DFT results

formula & case & theory & remark & bond length d(C-F) [Å] & min. C-C bond distance [Å] & length of the longest carbon–carbon bond [Å] & perpendicular height above the outermost heavy atom of the adsorbate-free substrate [Å] \\
\hline
pristine β-Si$_3$N$_4$(0001) & C atom (in C4F5; bonded to F and 2 C; one of 2 alike) of reacted octafluorocyclobutane (split into C4F5 (on N and Si) and 3 × F (on Si)), coverage 0.67 per nm² & r²SCAN+rVV10 & the surface is metastable, as it has a lower form; other products may be lower & 1.30 & 1.35 & 1.45 & 2.9 \\